Pt(111) + 1.2 Cl/nm² (adsorbed on the bare surface), surface area of 0.80 nm² per cell by r2SCAN+rVV10 (remark: from a provisional projection; r2SCAN+rVV10's magnetism here may be an artefact) -> mean Cl-Pt ICOHP (added Cl bonded to 3 Pt, in an fcc hollow) -1.69 eV, mean Cl-Pt bond order ICOBI (added Cl bonded to 3 Pt, in an fcc hollow) 0.24